compound, case, method, remark, "F passivation (binding) energy vs. interstitial F at 5.1 Å depth in GaN, EF − E_VBM = 0 in GaN, positive if bound [eV]", "energy to release F into an interstitial site 5.1 Å into GaN, Fermi level mid-gap in GaN [eV]", "fluorine binding energy (> 0 if bound) relative to the interstitial 5.1 Å within GaN, EF at the CBM of GaN [eV]"
"near-interface Ga dangling bond (three N neighbours) with an extra F, HfO2 on GaN(0001)", "0.7 Å inside GaN from interface 1, HfO2/GaN on the (0001) Ga face", HSE06, "one site in one model; the site was built around H, so may be tight; a lower structure may be missing; the passivant also bonds to other atoms; not checked against measurements", 4.06, 4.06, 3.73